Simulation summary

[mBEEF] HgCd3Mg2S6 [P3m1] (remark: doubtful: it includes the strain energy of another functional's geometry): formation energy per atom = -0.9 eV atom⁻¹
[DFT-PBEsol] AgSiP [R3m]: formation energy per atom = 0.0 eV atom⁻¹
[MACE-MPA-0 (machine-learned potential)] Cd3HgSb4As4 [R3m]: formation energy per atom = 0.1 eV atom⁻¹
[PET-OMat-S (machine-learned potential)] Mg2BaP2 [P-3m1]: formation energy per atom = -0.9 eV atom⁻¹